First-principles data

Ru(EtCp)2 adsorbed on amorphous HfO2 with 6.7 OH per nm², adsorbed without dissociation, 0.84/nm² by r²SCAN+rVV10 (remark: one small patch, and a learned potential made the glass) → shortest nonbonded distance from adsorbate H to surface Hf 2.96 Å, largest change in Ru-C bond length on adsorption 0.013 Å